Computed values

At the RPBE level, magnesium at the Σ5 (210)[001] symmetric tilt grain boundary in bcc molybdenum (one impurity atom per 0.89 nm²) (remark: the same calculation in r2SCAN missed its lab check) shows a min E_seg vs. substitutional solute in bulk Mo (E_seg < 0: segregation favored) of -0.59 eV.